DFT results

Crystal, Symmetry, Theory, Photon energy at which the absorption coefficient reaches 10 μm⁻¹ [eV], Reflectance at 589 nm [%], Refractive index n (λ = 589 nm), k at 589 nm, Refractive index n (λ = 193 nm), k at 193 nm
KVBr6, F-43m, hybrid DFT (HSE06), 1.751, 30.38, 1.953, 1.581, 1.141, 0.939